SrCo2Ga3 (Cmcm) / r²SCAN / largest atomic moment 1.51 μB / magnetisation 0.00 T / size of the spin polarisation at Fermi level 0.00 % / lead of parallel spins over the best other order -19 meV per magnetic atom
MnSb3 (Im-3) / r²SCAN / largest atomic moment 3.80 μB / magnetisation 0.00 T / size of the spin polarisation at Fermi level 0.00 % / lead of parallel spins over the best other order -16 meV per magnetic atom
trigonal LaCrTeO$_6$ (P$\bar{3}$1c) / r²SCAN / largest atomic moment 2.40 μB / magnetisation 0.00 T / lead of parallel spins over the best other order -7 meV per magnetic atom
rhombohedral Pr$_2$Co$_{15}$Ga$_2$ (R$\bar{3}$m) / r²SCAN (remark: 4f moments left out) / largest atomic moment 1.85 μB / magnetisation 1.10 T / size of the spin polarisation at Fermi level 51 % / lead of parallel spins over the best other order 118 meV per magnetic atom
hexagonal Sc$_3$Fe$_7$B$_2$ (P6$_3$/mmc) / r²SCAN / largest atomic moment 2.64 μB / magnetisation 0.97 T / size of the spin polarisation at Fermi level 5 % / lead of parallel spins over the best other order 19 meV per magnetic atom
tetragonal GeV$_4$Se$_8$ (I$\bar{4}$m2) / r²SCAN / largest atomic moment 1.78 μB / magnetisation 0.32 T / size of the spin polarisation at Fermi level 84 % / lead of parallel spins over the best other order 44 meV per magnetic atom
monoclinic In$_2$V$_2$O$_7$ (C2/m) / r2SCAN+U (remark: the magnetic order is undecided) / largest atomic moment 1.07 μB / magnetisation 0.16 T / lead of parallel spins over the best other order 0.0 meV per magnetic atom
Ni34Zr3O40 (I4/mmm) / r2SCAN+U / largest atomic moment 1.67 μB / magnetisation 0.00 T / lead of parallel spins over the best other order -102 meV per magnetic atom